Mo substituting for Al at the (101)[010] symmetric tilt grain boundary in θ-CuAl2 (1.08 solute atoms per nm²) was studied in DFT (PBEsol) (remark: not checked against measurements; a lower structure of the clean boundary exists), where its most-stable-site segregation energy, bulk CuAl$_{2}$ same-site reference, negative when bound equals -0.22 eV.